Simulation summary

[HSE06] baddeleyite-type HfO2, hydrogen in an interstitial position complexed with lanthanum replacing hafnium (H_i–La_Hf), charge +1, spin 1/2, about C1 symmetry, nucleus: Hf with 7 O at 2.00 to 2.32 Å, 2.1 Å from the atom with the most spin (remark: the isotropic part lacks core polarization): principal ¹⁷⁷Hf hyperfine value (smallest in size) = -21.7 MHz, principal ¹⁷⁷Hf hyperfine value (middle in size) = -24.0 MHz, principal ¹⁷⁷Hf hyperfine value (largest in size) = -26.3 MHz